First-principles data

reaction 3 Ir(EtCp)(cod)(g) + 5 SiH3CH3(g) → Ir3Si5(s) + 3 cyclo[C(CHCH3)CHCHCHCH](g) + 3 CHCCCH(g) + 17/2 C2H2(g) + 23 H2(g), cod: 1,5-cyclooctadiene by r²SCAN+rVV10//rev-vdW-DF2 (remark: this method missed its lab check, putting depositions too far uphill) => reaction energy without zero-point or thermal corrections 39.68 eV, Δ_rG at 200 °C, p_i = 1 bar for every gas 14.91 eV, Δ_rG at 300 °C, p_i = 1 bar for every gas 10.70 eV, Δ_rG at 400 °C, p_i = 1 bar for every gas 6.41 eV